{"formula": "In4NAs3", "sg": "Pmm2", "case": "-0.75% biaxial strain in the (001) plane", "xc": "AM05", "DOS within ~0.2 eV of E_F [states/eV per atom]": 0.045}